{"formula": "TlGaUBr₆", "sg": "P-31c, trigonal", "xc": "r2SCAN+U", "other spins edge below the valence band top [eV]": 0.36, "other spins edge above the conduction band bottom [eV]": 1.00}
{"formula": "MnHC₂O₃", "sg": "P2₁/c, monoclinic", "xc": "HSE", "calculated band gap [eV]": 2.86}
{"formula": "RaSi₆ON₈", "sg": "Imm2, orthorhombic", "xc": "r²SCAN", "nearest neighbours (Si–O) [Å]": 1.62, "nearest neighbours (Si–N) [Å]": 1.67, "nearest neighbours (Ra–N) [Å]": 2.89}
{"formula": "Na₆Ca₃P₄S₁₆", "sg": "R3m, rhombohedral", "xc": "r²SCAN", "nearest neighbours (P–S) [Å]": 2.05, "nearest neighbours (Na–S) [Å]": 2.75, "nearest neighbours (Ca–S) [Å]": 2.81}